DD-RSH-CAM run on cubic SrTiO3, point defect Ni_Sr (remark: this method missed its lab check on levels) finished: zero-phonon transition energy for electron capture by the q = +1 defect = 3.25 eV, relaxation energy for electron capture in charge state +1 = 1.18 eV, ⟨ħω⟩ (e⁻ capture, initial q = +1) = 69 meV, classical electron capture barrier for charge state +1 = 0.90 eV, E_em (radiative e⁻ capture, initial charge +1) = 2.07 eV, photoluminescence linewidth at 300 K for recombination of a conduction-band electron with the defect in charge state +1 = 0.72 eV
r2SCAN with HSE06 band edges run on B1 MgO, point defect Zr_Mg finished: zero-phonon transition energy for hole capture by the q = +1 defect = 4.95 eV, lattice relaxation energy for hole capture by the +1 charge state = 1.33 eV, average phonon energy for hole capture in charge state +1 = 80 meV, lower bound on the Huang–Rhys factor S for hole capture in charge state +1 = 16.6, classical energy barrier for hole capture by multiphonon emission at charge +1 = 2.47 eV, spectral width of the emission at T = 300 K (h⁺ capture, initial q = +1) = 0.80 eV
r2SCAN with HSE06 band edges + a polaron self-interaction correction run on ordered Hf0.5Zr0.5O2 in P-1, point defect Li_i, an ordered alloy (remark: a lower state may be missing) finished: zero-phonon transition energy for hole capture by the q = 0 defect = 4.88 eV, lattice relaxation energy for hole capture by the 0 charge state = 0.66 eV, average phonon energy for hole capture in charge state 0 = 70 meV, lower bound on the Huang–Rhys factor S for hole capture in charge state 0 = 9.5, classical energy barrier for hole capture by multiphonon emission at charge 0 = 6.69 eV, spectral width of the emission at T = 300 K (h⁺ capture, initial q = 0) = 0.54 eV
HSE06 run on zinc-blende GaP in F-43m, point defect B_P (remark: may be too deep) finished: zero-phonon transition energy for electron capture by the q = -1 defect = 1.61 eV, relaxation energy for electron capture in charge state -1 = 0.26 eV, ⟨ħω⟩ (e⁻ capture, initial q = -1) = 44 meV, S (Huang–Rhys, lower bound) for e⁻ capture at q = -1 = 5.8, classical electron capture barrier for charge state -1 = 1.78 eV, E_em (radiative e⁻ capture, initial charge -1) = 1.35 eV